With PBE, we obtain for tetragonal Lu$_{2}$CoAl$_{8}$ intermetallic (P4/mmm) (at p = 3 GPa) an electronic density of states near the Fermi level (within about 0.4 eV) of 0.306 states/eV per atom.